Simulation summary

Ni5CoSc2B4 in Cmmm, No. 65 by MACE-MPA-0 (machine-learned potential) => shear modulus (Hill average) 120.3 GPa, Young's modulus (Hill average) 300.7 GPa, highest zone-centre vibration of the computed cell 686.9 cm⁻¹, Poisson's ratio (Hill average) 0.250, longitudinal speed of sound in a polycrystal 7.481 km/s, transverse speed of sound in a polycrystal 4.319 km/s
Pt2CoSi6 in P-3m1, No. 164 by PET-OMat-S (machine-learned potential) => shear modulus (Hill average) 32.64 GPa, Young's modulus (Hill average) 91.32 GPa, elastic constant C11 203.0 GPa, elastic constant C12 113.3 GPa, elastic constant C13 127.0 GPa, elastic constant C33 216.0 GPa
BeZnGe2N4 in I-4 by PET-OMat-S (machine-learned potential) => shear modulus (Hill average) 114.4 GPa, Young's modulus (Hill average) 281.1 GPa, elastic constant C11 271.0 GPa, elastic constant C12 116.4 GPa, elastic constant C13 126.1 GPa, elastic constant C33 276.5 GPa
Li3OI in Pm-3m by PET-MAD-S 1.6 (machine-learned potential) => shear modulus (Hill average) 28.55 GPa, Young's modulus (Hill average) 71.37 GPa, elastic constant C11 70.18 GPa, elastic constant C12 36.28 GPa, elastic constant C44 40.48 GPa, Poisson's ratio (Hill average) 0.250
Pd2Pt4Mg2B in I4/mmm, No. 139 by PET-OMAD-S (machine-learned potential) => shear modulus (Hill average) 57.90 GPa, Young's modulus (Hill average) 156.0 GPa, elastic constant C11 270.4 GPa, elastic constant C12 138.9 GPa, elastic constant C13 118.7 GPa, elastic constant C33 244.6 GPa
In2PdHf in P4/mmm, No. 123 by PET-MAD-S 1.6 (machine-learned potential) => shear modulus (Hill average) 39.10 GPa, Young's modulus (Hill average) 103.7 GPa, elastic constant C11 140.2 GPa, elastic constant C12 66.52 GPa, elastic constant C13 89.65 GPa, elastic constant C33 122.0 GPa
ordered Na0.5Li0.5CaSb0.25As0.25P0.5 in Pm, No. 6 by PET-MAD-S 1.6 (machine-learned potential) => shear modulus (Hill average) 20.70 GPa, Young's modulus (Hill average) 52.34 GPa, highest zone-centre vibration of the computed cell 320.5 cm⁻¹, energy of mixing from NaLiCa2AsP and NaLiCa2SbP in the Pm structure 2.343 meV/atom, Poisson's ratio (Hill average) 0.264, longitudinal speed of sound in a polycrystal 5.075 km/s
Zn5Ge in C2/m, No. 12 by PET-OMat-S (machine-learned potential) => shear modulus (Hill average) 11.66 GPa, Young's modulus (Hill average) 32.90 GPa, Poisson's ratio (Hill average) 0.411, longitudinal speed of sound in a polycrystal 3.345 km/s, transverse speed of sound in a polycrystal 1.301 km/s, elastic Debye temperature 174.1 K
NiLuSiN in P4/nmm, No. 129 by PET-OMAD-S (machine-learned potential) => shear modulus (Hill average) 61.27 GPa, Young's modulus (Hill average) 161.4 GPa, elastic constant C11 181.8 GPa, elastic constant C12 117.9 GPa, elastic constant C13 113.8 GPa, elastic constant C33 301.2 GPa
Mg3Hg3Se5Te in P3m1 by PET-OMAD-S (machine-learned potential) => shear modulus (Hill average) 12.50 GPa, Young's modulus (Hill average) 34.34 GPa, elastic constant C11 63.04 GPa, elastic constant C12 41.03 GPa, elastic constant C13 32.98 GPa, elastic constant C33 67.13 GPa
ordered PdNiGe0.5Si0.5 in P4mm, No. 99 by MACE-MPA-0 (machine-learned potential) => shear modulus (Hill average) 37.70 GPa, Young's modulus (Hill average) 104.5 GPa, elastic constant C11 165.7 GPa, elastic constant C12 152.3 GPa, elastic constant C13 121.0 GPa, elastic constant C33 268.0 GPa
Y2MgGeO6 in R-3, No. 148 by PBEsol => shear modulus (Hill average) 63.23 GPa, Young's modulus (Hill average) 164.5 GPa, elastic constant C11 280.2 GPa, elastic constant C12 123.1 GPa, elastic constant C13 51.93 GPa
MoV2Si in Ama2, No. 40 by PET-MAD-S 1.6 (machine-learned potential) => shear modulus (Hill average) 123.2 GPa, Young's modulus (Hill average) 310.9 GPa, Poisson's ratio (Hill average) 0.262, longitudinal speed of sound in a polycrystal 7.371 km/s, transverse speed of sound in a polycrystal 4.189 km/s, elastic Debye temperature 584.4 K
Ga2Se2S in Cm, No. 8 by Hartree-Fock => shear modulus (Hill average) 17.42 GPa, Young's modulus (Hill average) 40.62 GPa, highest zone-centre vibration of the computed cell 401.9 cm⁻¹, energy of mixing from Ga2S3 and Ga2Se3 in the Cm structure 7.325 meV/atom, Poisson's ratio (Hill average) 0.166, longitudinal speed of sound in a polycrystal 3.417 km/s
ordered CsCd0.5Hg0.5Sb in P-6m2, No. 187 by PBEsol => shear modulus (Hill average) 13.76 GPa, Young's modulus (Hill average) 34.45 GPa, elastic constant C11 60.76 GPa, elastic constant C12 26.10 GPa, elastic constant C13 7.81 GPa, elastic constant C33 27.29 GPa
In4NSb2As in Pmm2, No. 25 by HSE06 => shear modulus (Hill average) 25.91 GPa, Young's modulus (Hill average) 67.50 GPa, highest zone-centre vibration of the computed cell 473.2 cm⁻¹, energy of mixing from In4NAs3 and In4NSb3 in the Pmm2 structure 35.39 meV/atom, Poisson's ratio (Hill average) 0.302, Vickers hardness (empirical estimate) 3.913 GPa
chalcopyrite AgTlSe2 in I-42d by PBEsol => shear modulus (Hill average) 12.86 GPa, Young's modulus (Hill average) 35.52 GPa, elastic constant C11 58.57 GPa, elastic constant C12 45.17 GPa, elastic constant C13 44.97 GPa, elastic constant C33 59.72 GPa
CrTa5 in P4/mmm, No. 123 by MACE-MPA-0 (machine-learned potential) => shear modulus (Hill average) 55.74 GPa, Young's modulus (Hill average) 154.3 GPa, elastic constant C11 319.6 GPa, elastic constant C12 196.7 GPa, elastic constant C13 169.5 GPa, elastic constant C33 296.9 GPa
AlZn2CaSi in I-4m2, No. 119 by SevenNet-0 (machine-learned potential) => shear modulus (Hill average) 15.80 GPa, Young's modulus (Hill average) 43.83 GPa, elastic constant C11 75.96 GPa, elastic constant C12 51.47 GPa, elastic constant C13 57.89 GPa, elastic constant C33 108.8 GPa
Mo3Ag in P2/m by EAM (force field) => shear modulus (Hill average) 88.56 GPa, Young's modulus (Hill average) 229.3 GPa, Poisson's ratio (Hill average) 0.294, longitudinal speed of sound in a polycrystal 5.508 km/s, transverse speed of sound in a polycrystal 2.974 km/s, elastic Debye temperature 388.9 K
Pb3S2Se in Immm by PBEsol => shear modulus (Hill average) 31.50 GPa, Young's modulus (Hill average) 79.95 GPa, Poisson's ratio (Hill average) 0.269, longitudinal speed of sound in a polycrystal 3.540 km/s, transverse speed of sound in a polycrystal 1.990 km/s
Cu2Au4Ni in I4/mmm, No. 139 by EAM (force field) => shear modulus (Hill average) 30.50 GPa, Young's modulus (Hill average) 84.36 GPa, elastic constant C11 173.1 GPa, elastic constant C12 101.9 GPa, elastic constant C13 114.7 GPa, elastic constant C33 115.5 GPa
Cd3PbS4 in Cm, No. 8 by PET-OMAD-S (machine-learned potential) => shear modulus (Hill average) 12.69 GPa, Young's modulus (Hill average) 34.27 GPa, Poisson's ratio (Hill average) 0.350, longitudinal speed of sound in a polycrystal 3.155 km/s, transverse speed of sound in a polycrystal 1.515 km/s, elastic Debye temperature 172.8 K
MgCd3Te4 in I-42m by PBEsol => shear modulus (Hill average) 13.28 GPa, Young's modulus (Hill average) 35.87 GPa, elastic constant C11 50.85 GPa, elastic constant C12 34.73 GPa, elastic constant C13 34.73 GPa